Calculated properties

Calculations on SrBa3S4 in Pm-3m with PBE+D3 (remark: doubtful) yield an E_mix (ref. SrS and BaS, both Fm-3m) of -68.53 meV atom⁻¹.